We ran PBE0-D3(BJ) on the gas-phase reaction ZrF(OMe)3 → ZrF(OMe)2 + OMe and found that its interatomic distance from zirconium to the oxygen atom of the leaving ligand in the reactant is 1.916 angstrom, its overall Wiberg-Mayer bond order between the leaving ligand and the rest of the complex is 0.98, its relaxed force constant of the bond that breaks is 394 N/m, its Q<sub>Bader</sub>(L), L = leaving ligand, reactant geometry is -0.65 e and its bond snapping energy (electronic, unrelaxed fragments) is 501 kJ mol⁻¹. We ran PBE0-D3(BJ) on the gas-phase reaction ZrH(OMe)3 → ZrH(OMe)2 + OMe and found that its interatomic distance from zirconium to the oxygen atom of the leaving ligand in the reactant is 1.913 angstrom, its overall Wiberg-Mayer bond order between the leaving ligand and the rest of the complex is 1.01, its relaxed force constant of the bond that breaks is 387 N/m, its Q<sub>Bader</sub>(L), L = leaving ligand, reactant geometry is -0.64 e and its bond snapping energy (electronic, unrelaxed fragments) is 514 kJ mol⁻¹. When the gas-phase reaction ZrCp2(OMe)2 → ZrCp2(OMe) + OMe is calculated with PBE0-D3(BJ), the interatomic distance from zirconium to the oxygen atom of the leaving ligand in the reactant is 1.948 angstrom, the overall Wiberg-Mayer bond order between the leaving ligand and the rest of the complex is 0.94, the relaxed force constant of the bond that breaks is 277 N/m, the Q<sub>Bader</sub>(L), L = leaving ligand, reactant geometry is -0.66 e and the bond snapping energy (electronic, unrelaxed fragments) is 435 kJ mol⁻¹.